## O2 Ru1 (P4_2/mnm)
r²SCAN results
calculated band-gap energy: 0.0 eV
measured: band gap = 0 eV (rutile, metallic, no gap)

## Er2Ru2O7 pyrochlore
r²SCAN results
remark: 4f levels left out
calculated band-gap energy: 0.1 eV